DFT results

With r2SCAN, we obtain for Sc$_3$Ga$_2$ in No. 139 a calculated density of 4.58 g/cm^3, an energy relative to competing phases of 114 meV per atom, a cohesive energy per atom of 4.08 eV per atom and a N(E$_F$) of 0.52 per eV per atom.